First-principles data

Compound; Symmetry; System; Functional; Remark; Result
single gas-phase pair of neutral Cr and Xe atoms; -; lowest electronic state found, relative to the separate atoms; scalar-relativistic ωB97M-V; not checked against measurements; "E_int at R = 0.7 Å 654.2 eV; E_int at R = 0.8 Å 412.1 eV; E_int at R = 0.9 Å 270.1 eV; E_int at R = 1 Å 178.5 eV; E_int at R = 1.1 Å 117.9 eV; E_int at R = 1.2 Å 79.96 eV"
scission of surface-bound CNH into surface-bound NH and a carbon adatom on Cu(111); -; -; RPBE//rev-vdW-DF2; -; activation energy from the adsorbed reactant 2.98 eV
bond scission of adsorbed SiHF3 that gives SiF3* and H* on molybdenum (321); -; -; harmonic transition-state theory on rev-vdW-DF2; "this method missed its lab check on barriers; the path may rise further; it probably has a faster way to split; only an estimate, as no saddle converged"; "log₁₀ of the forward rate constant k_f (s⁻¹) at 200 °C 10.7; log₁₀ of the forward rate constant k_f (s⁻¹) at 300 °C 10.9; log₁₀ of the forward rate constant k_f (s⁻¹) at 400 °C 11.1; log10 of the backward rate constant in site⁻¹ s⁻¹ at 300 °C and unit coverages -4.3; log₁₀ of the surface reaction probability per collision from the gas phase at 300 °C -1.6"
amorphous In-Ga oxide (In:Ga = 1:2); -; "O atom (neighbours In at 2.15 Å (which has 6 O), In at 2.17 Å (6 O), In at 2.18 Å (5 O); 3.96 Å from the defect) at an O vacancy holding one H (charge 0; as H on metal; the missing O was bonded to 2 In and 1 Ga; nearest metals Ga at 1.6 Å, In at 2.2 Å, In at 2.7 Å, Ga at 3.1 Å and Ga at 3.4 Å)"; HSE06 on r2SCAN geometries; "a learned potential made the glass; this form is never the stable one in HSE06"; "s-orbital spin population in the atom's PAW sphere 0.012 electrons; p-projected spin density integrated over the atomic PAW sphere 0.055 electrons"
a-HfO2 functionalized with OH at 6.7 groups/nm²; -; "O atom (in CO2; bonded to C, and to Hf of the surface) of reacted CO2 (turned into CHO3 (with OH from the slab, on Hf)), coverage 0.84 per nm²"; PBEsol ΔSCF on r2SCAN+rVV10 geometries; "its lab check passed, but had no case like this; one small patch, and a learned potential made the glass; other products may be lower"; "O 1s binding energy (referenced to the vacuum level of the adsorbate-free surface, calibrated to one measured line) 536.28 eV; ΔE_B(O 1s) relative to the substrate line 1.77 eV"
H2O(ad) + Cl(ad) → HCl(ad) + OH(ad) on PtSi(011) (Si termination, b < a < c); -; -; harmonic transition-state theory on rev-vdW-DF2; "this method missed its lab check on barriers; a lower minimum lies just before the saddle"; "log10 of the forward reaction rate per site in s⁻¹ at unit coverages and 200 °C 10.3; log10 of the forward reaction rate per site in s⁻¹ at unit coverages and 300 °C 10.6; log10 of the forward reaction rate per site in s⁻¹ at unit coverages and 400 °C 10.9"
bare Rh(111); -; Mo atom (bonded to 2 O and 2 Cl, and to Rh of the surface) of intact adsorbed MoO2Cl2, coverage 1.01 per nm²; r2SCAN ΔSCF on r2SCAN+rVV10 geometries; "its lab check passed, but had no case like this; its calibration, in a metal, may not carry over; at best metastable, as a reacted form is lower; less sure for a transition metal in a compound"; binding energy E_b of the molybdenum 3d5/2 level with respect to the Fermi energy after calibration to one experimental line 229.66 eV
Al substituting for Hf paired with an O vacancy at the 180° domain wall on (010) in polar orthorhombic (Pca2₁) Hf0.5Zr0.5O2; -; with the tetragonal pattern kept and the polar layers in register, cations ordered in planes that alternate along c, charge +1, defect at (0, 0, 0) and (-0.25, -0.25, -0.25) of the non-polar parent's cell, 3-fold O site, one defect per 53 Å² of wall; r2SCAN on r2SCAN+rVV10 geometries; "not checked against measurements; the defect partly reverses its neighbours; the wall slides freely from some places; uncorrected for its images' field, which can attract the wall"; defect binding energy at the domain wall, where positive values favor binding 0.833 eV
gas-phase reaction e + SiH2(SH) → SiH(SH) + H⁺ + 2e; -; -; r2SCAN-D4//ωB97X-D3(BJ); not checked against measurements; thermochemical threshold at 0 K 16.08 eV
beta-Si3N4; -; defect pair of a N-site vacancy and C on the N site, charge -1, spin 1/2, on the N site with 3 Si at a mean 1.73 Å and the N site with 3 Si at a mean 1.74 Å, about Cs symmetry, nucleus: C with 3 Si at 1.78 Å, part of the defect, 2.87 Å from the atom with the most spin; DFT-HSE06; -; "smallest-magnitude principal value of the ¹³C hyperfine tensor 0.21 MHz; ¹³C hyperfine principal value A_2 (intermediate in magnitude) -1.75 MHz; A(¹³C) principal value (largest in magnitude) -2.59 MHz; core-polarization contribution to the ¹³C isotropic hyperfine coupling constant -0.55 MHz"
splitting of chemisorbed SiBrI3 into adsorbed SiI3 and a bromine adatom on Si-terminated WSi2(112) with the tetragonal structure; -; -; r2SCAN+rVV10//rev-vdW-DF2; "the same calculation in rev-vdW-DF2 missed its lab check; the barrier may be far too high, as the path may not begin at the reactant's lowest pose; the saddle is mainly another motion than the bond's breaking; further bonds break past the saddle"; saddle-point energy with respect to the gaseous reactant -1.07 eV
In-Ga-Zn oxide (amorphous, 4:1:1 metal atomic ratio); -; "In atom (bonded to 5 O; 2.75 Å from the defect) at an O vacancy holding one H (charge +1; as H on metal; the missing O was bonded to 4 In; nearest metals In at 2.0 Å, In at 2.1 Å, In at 2.2 Å, In at 2.8 Å and In at 3.7 Å)"; DFT-r2SCAN; "such values missed their lab check, which had only other elements; a learned potential made the glass"; "C_Q (e²qQ/h) of ¹¹⁵In -275 MHz; quadrupolar asymmetry 0.46"
SeCl(NH2) → Se(NH2) + Cl (gas phase); -; -; CCSD(T)//ωB97X-D3(BJ); not checked against measurements; 0 K bond dissociation energy 2.54 eV
gaseous IrI4⁺; -; cation of: iridium tetraiodide; ωB97M-V//ωB97X-D3(BJ); -; spin degeneracy of the electronic ground state 1
aqueous [Ta(O2)3(H2O)2]⁻; -; "distorted dodecahedral, singlet, ligand bound by 6 O; ligand, in any protonation state: peroxide"; B3LYP-D4/C-PCM with no outer waters; -; max. harmonic vib. freq. 3826 cm⁻¹
TiSi2; Fddd; H interstitial defect, under 1 bar of H2, if no compound forms; RPBE on rescaled r2SCAN geometries; not checked against measurements; "log₁₀ solubility of H (H/host atomic ratio) at 100 °C -12.6; log₁₀ solubility of H (H/host atomic ratio) at 400 °C -8.4; log₁₀ solubility of H (H/host atomic ratio) at 800 °C -6.5"